DFT results

PW91 predicts that PdCo2Fe in P4mm (biaxially strained by +1.2% in the (110) plane) has a net moment of 1.7 μB per atom.

PBE predicts that a two-dimensional structure of indium(II) telluride (InTe) (in the unit cell of InSe) has an electron affinity of 3.8 eV.

PBEsol gives a two-dimensional structure of manganese dibromide (MnBr2) (in the unit cell of FeBr2) a largest spin moment on one atom of 4.271 μB.

r2SCAN gives VBiCs2O4 in C2 (remark: doubtful) a mean electron mass of 2.18 electron masses.

PBEsol gives SnCSi6 in P-42m (biaxially strained by -0.5% in the (001) plane) a volume of 18 Å³ per atom.

MACE-MPA-0 (machine-learned potential) gives TiNaNBr in R3m (biaxially strained by -1.5% in the (0001) plane) a volume of 16 Å³ per atom.

PBE0@PBE gives a sheet of WTe2 an electron affinity of 2.9 eV.

PBEsol predicts that MgLi in P-6m2 (biaxially strained by +0.75% in the (10-10) plane) has a volume of 21 Å³ per atom.

rigid-ion Morse (force field) predicts that Ti3GeO8 in Cm (biaxially strained by -1.5% in the (100) plane) has an energy relative to the unstrained cell of 5.124 meV/atom and a mean in-plane stress, positive in tension of -4.944 GPa.

CHGNet 0.3.0 (machine-learned potential) predicts that Pb7S6Se in C2/m (-1% strain applied along the [001] axis) has an energy relative to the unstrained cell of 0.128 meV/atom and a uniaxial stress, positive in tension of -0.174 GPa.

PBEsol gives Cs2PtH6 in Fm-3m a lattice constant a of 8.839 Å, a density of 4.491 g/cm³ and a mean distance to the nearest neighbour of 1.986 Å. When Cs2PtH6 (Fm-3m) is measured, a = 8.95 Å.

PBE predicts that Au2CsBr3 in Cmcm has a volume of 36 Å³ per atom.

PBE predicts that PbGe3Si2N8 in Pm has a mean electron mass of 0.32 electron masses.

LDA predicts that Mg3GeO4 in Cm (remark: doubtful) has a hole mass (harmonic mean over directions) of 2.268 m_e.

r2SCAN predicts that Mg4ZrSnO8 in P2/m has a shortest distance from Mg to its first shell of neighbours of 1.996 Å and a longest distance from Mg to its first shell of neighbours of 2.272 Å.

PET-MAD-S 1.6 (machine-learned potential) gives Al3GaO6 in R3 (biaxially strained by -0.75% in the (11-20) plane) an energy relative to the unstrained cell of 1.493 meV/atom and a mean in-plane stress, positive in tension of -3.672 GPa.